Computed values

## Y2IrPdC (P4/mmm)
GGA-PBEsol results
electronic density of states near the Fermi level (within about 0.4 eV): 0.422 states/eV per atom

## hafnium tantalum carbide (HfTa₅C₆) (C2/m, no. 12)
OFR2 results
remark: doubtful
electronic density of states near the Fermi level (within about 0.4 eV): 0.281 states/eV per atom